Crystal, Space group, Case, Theory, Theoretical Eg [eV]
CsAuS2O8, #2, in the RbAuS2O8 lattice, DFT-HSE06, 3.59